{"formula": "zincblende boron nitride", "case": "pair made of nitrogen-site oxygen and nitrogen-site sulfur, charge +1, spin 1/2, about Cs symmetry, nucleus: N with 4 B at 1.53 to 1.58 Å, 4.0 Å from the atom with the most spin", "xc": "HSE06", "remark": "this charge is never the stable one", "isotropic ¹⁴N hyperfine coupling a [MHz]": 11.4, "axial ¹⁴N hyperfine coupling b (A∥ = a + 2b) [MHz]": 0.56, "net spin on the atom (in its Voronoi cell) [electrons]": 0.013, "net s spin on the atom (in its PAW sphere) [electrons]": 0.003, "net p spin on the atom (in its PAW sphere) [electrons]": 0.006}
{"formula": "β-silicon nitride", "case": "pair made of silicon-site germanium and a silicon-on-nitrogen antisite defect, charge +2, spin 1/2, on the N site with 3 Si at a mean 1.74 Å, about Cs symmetry, nucleus: N with 3 Si at 1.72 to 1.79 Å, 2.5 Å from the atom with the most spin, mean of 2 alike", "xc": "r2SCAN on HSE06 geometries", "remark": "in a test radical the isotropic part was over 25% off the all-electron value", "isotropic ¹⁴N hyperfine coupling a [MHz]": 11.5, "axial ¹⁴N hyperfine coupling b (A∥ = a + 2b) [MHz]": 2.00}
{"formula": "hexagonal gallium(III) nitride", "case": "gallium-site lead, charge 0, spin 1/2, about C3v symmetry, nucleus: N with 3 Ga at 1.92 to 1.93 Å and 1 Pb at 2.23 Å, 3.66 Å from the atom with the most spin, mean of 3 alike", "xc": "DD-PBE0 on HSE06 geometries", "isotropic ¹⁴N hyperfine coupling a [MHz]": 50.9, "axial ¹⁴N hyperfine coupling b (A∥ = a + 2b) [MHz]": 8.60, "quadrupole coupling eQVzz/h of ¹⁴N [MHz]": 0.06, "net spin on the atom (in its Voronoi cell) [electrons]": 0.167}
{"formula": "2H-aluminum nitride", "case": "pair made of aluminum-site lithium and aluminum-site titanium, charge +1, spin 1, about C1 symmetry, nucleus: N with 3 Al at 1.89 to 1.92 Å and 1 Li at 2.16 Å, with the most spin", "xc": "DD-PBE0 on HSE06 geometries", "remark": "the ground state is unsure", "isotropic ¹⁴N hyperfine coupling a [MHz]": 9.59, "axial ¹⁴N hyperfine coupling b (A∥ = a + 2b) [MHz]": 17.4, "quadrupole coupling eQVzz/h of ¹⁴N [MHz]": 5.62, "net spin on the atom (in its Voronoi cell) [electrons]": 0.749}
{"formula": "rocksalt magnesia", "case": "pair made of magnesium-site lithium and oxygen-site nitrogen, charge +1, spin 1/2, about C1 symmetry, nucleus: N with 1 O at 1.44 Å, 1 Li at 1.90 Å and 3 Mg at 2.01 to 2.32 Å, part of the defect and with the most spin", "xc": "r2SCAN on HSE06 geometries", "remark": "this charge is never the stable one; in a test radical the isotropic part was over 25% off the all-electron value", "isotropic ¹⁴N hyperfine coupling a [MHz]": 47.8, "axial ¹⁴N hyperfine coupling b (A∥ = a + 2b) [MHz]": 37.6}
{"formula": "ordered Hf0.5Zr0.5O2", "sg": "Pc", "case": "pair made of hafnium-site gallium and oxygen-site nitrogen, polar orthorhombic phase, Hf and Zr in alternate (001) planes, charge +3, spin 1/2, on the O site with 1 Hf and 2 Zr at a mean 2.11 Å, about C1 symmetry, nucleus: N with 2 O at 1.30 to 1.35 Å and 1 Ga at 1.93 Å, part of the defect and with the most spin", "xc": "PBEsol on HSE06 geometries", "isotropic ¹⁴N hyperfine coupling a [MHz]": 29.3, "axial ¹⁴N hyperfine coupling b (A∥ = a + 2b) [MHz]": 28.2, "quadrupole coupling eQVzz/h of ¹⁴N [MHz]": 4.51, "net spin on the atom (in its Voronoi cell) [electrons]": 0.476}
{"formula": "sinoite (disilicon dinitride oxide)", "case": "pair made of a nitrogen-on-oxygen antisite defect and a nitrogen-on-oxygen antisite defect, charge -1, spin 1/2, about Cs symmetry, nucleus: N with 2 Si at 1.62 Å, part of the defect, 4.02 Å from the atom with the most spin", "xc": "HSE06", "remark": "this charge is never the stable one", "isotropic ¹⁴N hyperfine coupling a [MHz]": 1.51, "axial ¹⁴N hyperfine coupling b (A∥ = a + 2b) [MHz]": 0.50, "quadrupole coupling eQVzz/h of ¹⁴N [MHz]": 0.81, "field-gradient asymmetry η": 0.48, "net spin on the atom (in its Voronoi cell) [electrons]": 0.008, "net s spin on the atom (in its PAW sphere) [electrons]": 0.001}
{"formula": "hexagonal lanthanum(III) oxide", "case": "pair made of oxygen-site nitrogen and the hydrogen interstitial, charge -1, spin 1/2, on the O site with 6 La at a mean 2.73 Å, about C3v symmetry, nucleus: N with 1 H at 1.05 Å and 6 La at 2.67 to 2.83 Å, part of the defect, 1.05 Å from the atom with the most spin", "xc": "r2SCAN on HSE06 geometries", "remark": "this charge is never the stable one; in a test radical the isotropic part was over 25% off the all-electron value", "isotropic ¹⁴N hyperfine coupling a [MHz]": 4.03, "axial ¹⁴N hyperfine coupling b (A∥ = a + 2b) [MHz]": 1.86}